{"formula": "bare NiSi (010) substrate (Pnma axes, b < a, c)", "case": "surface Ni atom (bonded to 5 Si, and to Ga of the adsorbate; 0.1 Å below the adsorbate-free surface's top heavy atom) beside reacted GaEt3 (split into C2H5Ga (on Ni) and 2 × C2H5 (on Si)), 0.89 nm⁻² coverage", "xc": "PBEsol ΔSCF on r2SCAN+rVV10 geometries", "remark": "its lab check passed, but had no case like this; the thin slab distorts; the surface is metastable, as it has a lower form; its calibration, in a metal, may not carry over; other products may be lower", "Ni 2p3/2 binding energy (referenced to the Fermi level, calibrated to one measured line) [eV]": 853.21}